[MACE-MPA-0 (machine-learned potential)] FeCoNi2B2 (Fmm2): K0 = 243 GPa
[MACE-MPA-0 (machine-learned potential)] KAgSiO3 (C2/c): K0 = 37 GPa
[DFT (PBE)] trigonal lithium niobate: K0 = 104 GPa; vs experiment: bulk modulus = 114.9 GPa (trigonal, single crystal, 293 K, Hill average of single-crystal constants, adiabatic, resonance)
[PET-OMAD-S+D3(BJ) (machine-learned potential)] TiSn2S6 (C2/m): K0 = 48 GPa
[DFT (PBEsol)] ScZnInO4 (R3m): K0 = 156 GPa
[PET-OMat-S (machine-learned potential)] Th2Cu (I4/mcm): K0 = 65 GPa
[DFT-LDA] Al3PAsSb (P3m1): K0 = 71 GPa
[PET-OMAD-S (machine-learned potential)] In2GaAlP4 (Cm): K0 = 72 GPa
[DFT (PBEsol)] TiCoPtAl (Pmmm): K0 = 201 GPa
[DFT (PBE)] NiHfO3 (R-3): K0 = 160 GPa
[PET-OMat-S (machine-learned potential)] HfTiN (Pmn21): K0 = 188 GPa
[PBEsol+D3(BJ)] cubic cadmium sulfide (F-43m): K0 = 73 GPa; vs experiment: CdS (wurtzite, P63mc): bulk modulus = 62 GPa (298 K)